pre-reaction complex of the gas-phase ligand exchange SnCl₂ + Al(CH₃)₃ → Sn(CH₃)Cl + Al(CH₃)₂Cl, S = 0 by PW6B95-D3(BJ)//ωB97X-D3(BJ) (remark: not checked against measurements) -> enthalpy at 298 K relative to the separated reactants -18.3 kJ/mol
MoF₆·HN(CH₃)₂ adduct preceding gas-phase protolysis to Mo(N(CH₃)₂)F₅ and HF, S = 0 by r2SCAN-D4//ωB97X-D3(BJ) (remark: not checked against measurements) -> enthalpy at 298 K relative to the separated reactants -76.7 kJ/mol